First-principles data

According to GGA-PBE, AuAg3 (space group #166) has a volume of 17.7 Å³ per atom.
At the MACE-MPA-0 (machine-learned potential) level, Sr2HfRuO6 (space group #87) (-2% (100) biaxial strain) shows a volume of 13.0 Å³ per atom.
According to MACE-MPA-0 (machine-learned potential), GaGeSbSe4 (space group I-4m2) has a volume of 24.5 Å³ per atom.
According to MACE-MPA-0 (machine-learned potential), Ti12In2TlSn (space group P-6m2) has a volume of 18.1 Å³ per atom.